Computed values

With DFT-r2SCAN, we obtain for hexagonal Ca-Au-Al compound Ca4Au9Al13 (P-6m2, #187) an interband ε2 (0.5 eV) of 144, an interband ε2 (0.75 eV) of 78, an interband ε2 (1 eV) of 47, an interband ε2 (1.25 eV) of 31, an interband ε2 (1.5 eV) of 21 and an interband ε2 (2 eV) of 11.